DFT results

* LaAu2Si2 (I4/mmm): r2SCAN meta-GGA energy of formation -0.69 eV per atom
* Cu2O (P4_2/mnm): r2SCAN meta-GGA energy of formation -0.25 eV per atom [lab value: Cu2O (cubic, Pn-3m): formation enthalpy -168.6 kJ/mol]
* RaTaS3 (P6_3/mmc): r2SCAN+rVV10 energy of formation -1.77 eV per atom
* V3C2 (Cmcm): r2SCAN meta-GGA energy of formation -0.59 eV per atom